Compound & Symmetry & Functional & Remark & net spin moment [μB/atom] \\
\hline
NbTeI3 & P2/c & r²SCAN+rVV10 & - & 0.00 \\
MgSnAsP & R3m & DFT-r2SCAN & - & 0.00 \\
SrB2O4 & Pbcn & DFT-r2SCAN & - & 0.00 \\
KPbInMoO6 & R3 & DFT-r2SCAN & - & 0.00 \\
Ba2Mg3CdAs4 & C222 & HSE06+D3 & - & 0.00 \\
AgAuZn2 & P4/mmm & DFT-r2SCAN & - & 0.00 \\
LiZnTiWO6 & P-1 & r²SCAN+rVV10 & - & 0.00 \\
La3InSiTe7 & P63 & DFT-r2SCAN & - & 0.00 \\
Mg6Ge2C3 & Immm & DFT-HSE06 & - & 0.00 \\
Ti4C2N & Cmmm & DFT-r2SCAN & - & 0.00 \\
LaCrS3 & Pnma & DFT-r2SCAN & - & 0.00 \\
RbGeH3 & R3m & r²SCAN+rVV10 & - & 0.00 \\
MgAl3GeN5 & P2_1 & DFT-PBEsol & - & 0.00 \\
GeSiBr & P6_3/mmc & DFT-r2SCAN & - & 0.00 \\
Ti2Co2SnTe & P-4m2 & r²SCAN+rVV10 & - & 0.00 \\
Nb5CoAl2 & I4/mcm & DFT-PBEsol & - & 0.00 \\
Sr2LaAl2NbO9 & P-3m1 & DFT-HSE06 & - & 0.00 \\
PtC2O2Cl2 & Pma2 & rev-vdW-DF2 & - & 0.00 \\
PbW2O6 & Fm-3m & DFT-r2SCAN & - & 0.00 \\
Cs4Pt3S5 & R-3 & DFT-r2SCAN & - & 0.00 \\
Al2Rh4O9 & P321 & DFT-HSE06 & - & 0.00 \\
Ni2Pd3O8 & R-3m & r²SCAN+U & - & 0.00 \\
GdY3O6 & Ia-3 & DFT-r2SCAN & the magnetic order is undecided & 0.70 \\
Lu3Ga3Mo2O12 & Ia-3d & r²SCAN+U & - & 0.00 \\